At the r²SCAN level, a neutral Na monovacancy (V_Na) in Na6OTe2 (space group No. 164) (27-atom simulation cell) shows a mean outward NN displacement Δr around the defect of 0.198 Å and a maximum host-atom displacement Δr_max of 0.428 Å.

At the r²SCAN level, Mo incorporated on the Al sublattice (Mo_Al) in B2 AlIr (1 out of 16) shows a cell parameter a of 3.007 Å, an average of the 8 shortest interatomic distances from the doping site of 2.649 Å and a relative change in volume per atom of 1.422 %.

At the GGA-PBEsol level, Ga incorporated on the Si sublattice (Ga_Si) in GeN2OSi (space group No. 9) (16.7% Ga doping) shows an optical reflectivity at a wavelength of 589 nm of 9.540 %, an index of refraction at 589 nm of 1.890, a k (589 nm) of 0.072, an index of refraction at 193 nm of 2.259 and a k (193 nm) of 0.649.

According to BEEF-vdW, a neutral Zn antisite on the Al site (Zn_Al) (site 3 of 3) in Ag3Al4Ba2Zn (space group No. 115) (30-atom simulation cell) has an electronic density of states near the Fermi level (within about 0.4 eV) of 0.547 states/eV per atom.

According to r2SCAN+SOC, the (100) surface of AlAu2Ti5 (space group No. 139) (10.0 Å thick layer) has a calculated band gap E_g of 0.00 eV.

At the GGA-PBEsol level, ordered IrIn0.2Ga0.8 (space group No. 123) shows an average volume per atom of 14.3 Å³/atom.

According to DFT-LDA, Be2Zn2TeS3 (space group Cm) (remark: doubtful: it includes the strain energy of another functional's geometry) has a heat of formation of -0.75 eV atom⁻¹.

According to r2SCAN+D3(BJ), C incorporated on the Se sublattice (C_Se) in tetradymite-type Bi2SeTe2 (1 out of 7) has a cell parameter a of 4.256 Å, a lattice parameter c of 30.44 Å, an average of the 6 shortest interatomic distances from the doping site of 2.749 Å and a relative change in volume per atom of -3.811 %.

According to GGA-PBEsol, the (10-11) surface of Ge6HfNi6 (space group No. 191) (11.4 Å thick layer) has an electronic density of states near the Fermi level (within about 0.2 eV) of 0.741 states/eV per atom.

At the r²SCAN level, AgAlY (space group No. 187) shows an electronic density of states near the Fermi level (within about 0.2 eV) of 0.432 states/eV per atom.

According to r²SCAN, MgPd4Pt4 (space group No. 139) has a heat of formation of -0.28 eV atom⁻¹.

According to vdW-DF3-opt1, AgSbSe3 (space group No. 12) has an electronic density of states near the Fermi level (within about 0.4 eV) of 0.441 states/eV per atom.